Simulation summary

## polar-face SiO₂/4H-SiC structure with one Si atom near the interface replaced by N, 0.6 Å into the 4H-SiC from interface 2, the C face, (000-1), of 4H-SiC against SiO2, at a site bonded to 4 C
hybrid DFT (HSE06) results
remark: one site in one model; one charge is only metastable; includes a wider rearrangement of the stack; its depth differs with its charge; this method missed its lab check
transition level above valence band of amorphous SiO2 (+2/+1): 1.61 eV
transition level below conduction band of amorphous SiO2 (+2/+1): 5.86 eV